DFT results

Task: estimate the r2SCAN meta-GGA result for LaAg2Zn9 [R-3m].
Answer: bandwidth of hyperbolic dispersion 0.00 eV and absorptive part ε$_{2}$ of the interband dielectric function averaged from 800 to 2500 nm 47

Q: What does r2SCAN meta-GGA give for intermetallic CaMgNi [Pnma]?
A: The bandwidth of hyperbolic dispersion is 0.00 eV and the absorptive part ε$_{2}$ of the interband dielectric function averaged from 800 to 2500 nm is 38.

Q: What does r2SCAN meta-GGA give for intermetallic Nb$_{4}$NiGa [P4/mcc]?
A: The bandwidth of hyperbolic dispersion is 0.00 eV and the absorptive part ε$_{2}$ of the interband dielectric function averaged from 800 to 2500 nm is 52.

Q: What does r2SCAN meta-GGA give for intermetallic Y$_{2}$Pt$_{2}$Al [Immm]?
A: The bandwidth of hyperbolic dispersion is 0.00 eV and the absorptive part ε$_{2}$ of the interband dielectric function averaged from 800 to 2500 nm is 31.

Task: estimate the r2SCAN meta-GGA result for intermetallic La$_{3}$Sn$_{7}$ [Cmmm].
Answer: bandwidth of hyperbolic dispersion 0.00 eV and absorptive part ε$_{2}$ of the interband dielectric function averaged from 800 to 2500 nm 50

Task: estimate the r2SCAN meta-GGA result for intermetallic Zn$_{4}$Al$_{3}$ [P-1].
Answer: bandwidth of hyperbolic dispersion 0.00 eV and absorptive part ε$_{2}$ of the interband dielectric function averaged from 800 to 2500 nm 22

Q: What does r2SCAN meta-GGA give for ordered Ba$_{0.5}$Sr$_{0.5}$Mg [P4/mmm]?
A: The bandwidth of hyperbolic dispersion is 0.00 eV and the absorptive part ε$_{2}$ of the interband dielectric function averaged from 800 to 2500 nm is 25.

Task: estimate the r2SCAN meta-GGA result for intermetallic La$_{2}$ScSn [P4/mmm].
Answer: bandwidth of hyperbolic dispersion 0.00 eV and absorptive part ε$_{2}$ of the interband dielectric function averaged from 800 to 2500 nm 39

Task: estimate the r2SCAN meta-GGA result for MgInSn [I4mm].
Answer: bandwidth of hyperbolic dispersion 0.00 eV and absorptive part ε$_{2}$ of the interband dielectric function averaged from 800 to 2500 nm 70

Task: estimate the r2SCAN meta-GGA result for intermetallic ScMg$_{5}$ [C2/m].
Answer: bandwidth of hyperbolic dispersion 0.00 eV and absorptive part ε$_{2}$ of the interband dielectric function averaged from 800 to 2500 nm 57

Q: What does r2SCAN meta-GGA give for Sc2Ni9Cu [P4/mmm]?
A: The bandwidth of hyperbolic dispersion is 0.00 eV and the absorptive part ε$_{2}$ of the interband dielectric function averaged from 800 to 2500 nm is 44.

Q: What does r2SCAN meta-GGA give for Sc2ZrAu2 [P4/mbm]?
A: The bandwidth of hyperbolic dispersion is 0.00 eV and the absorptive part ε$_{2}$ of the interband dielectric function averaged from 800 to 2500 nm is 49.

Task: estimate the r2SCAN meta-GGA result for intermetallic Fe$_{2}$Ni$_{7}$ [P-31m].
Answer: bandwidth of hyperbolic dispersion 0.00 eV and absorptive part ε$_{2}$ of the interband dielectric function averaged from 800 to 2500 nm 38

Task: estimate the r2SCAN meta-GGA result for intermetallic Y$_{5}$RhAg$_{4}$ [P4/mmm].
Answer: bandwidth of hyperbolic dispersion 0.00 eV and absorptive part ε$_{2}$ of the interband dielectric function averaged from 800 to 2500 nm 25

Q: What does r2SCAN meta-GGA give for YScPd2Al4 [Amm2]?
A: The bandwidth of hyperbolic dispersion is 0.00 eV and the absorptive part ε$_{2}$ of the interband dielectric function averaged from 800 to 2500 nm is 30.

Q: What does r2SCAN meta-GGA give for intermetallic La$_{2}$Rh$_{4}$AuSn$_{3}$ [P-4m2]?
A: The bandwidth of hyperbolic dispersion is 0.00 eV and the absorptive part ε$_{2}$ of the interband dielectric function averaged from 800 to 2500 nm is 37.